ReGa [P213, no. 198] by MS1 => calculated band gap 0.00 eV
MgHg2S3 [Cc, no. 9], +1.2% axial strain in the [010] direction by HSE06 => calculated band gap 1.58 eV
LaZrAs [P4/nmm, no. 129] by HSE06 => calculated band gap 0.00 eV
Cd2HgSe2Te [Cm] by M06 => calculated band gap 0.66 eV
alpha-B, external pressure of 5 GPa by HSE06 => calculated band gap 2.03 eV; vs experiment: B (phase not stated) at ambient pressure: band gap 1.5 eV (approximate)
montroydite (HgO), (001) in-plane biaxial strain of +2% by evGW0@r²SCAN => calculated band gap 2.86 eV; vs experiment: unstrained HgO (Pnma): band gap 2.21 eV (300 K)
PdNi2Tl [P4/mmm] by BLYP => calculated band gap 0.00 eV
ordered AlP0.5Sb0.5 [R3m, no. 160], external pressure of 2 GPa by r2SCAN => calculated band gap 0.56 eV
Mg2CdHgZn2Te6 [P2, no. 3], (001) in-plane biaxial strain of +2.4% by TPSSh => calculated band gap 0.89 eV
TaGa2Al3 [P-4m2, no. 115] by PBEsol => calculated band gap 0.00 eV
BeZnTe2 [P-4m2] by OFR2 => calculated band gap 1.88 eV
SeF6 [Im-3m, no. 229], external pressure of 8 GPa by EV93 => calculated band gap 4.91 eV